crystal  space group  method  enthalpy of formation [eV atom⁻¹]
AlO(NO$_3$)  F$\bar{4}$3m, cubic  r²SCAN  -1.23
Cd$_3$RhO$_6$ (cadmium rhodium oxide)  Ia$\bar{3}$, cubic  r²SCAN  -0.92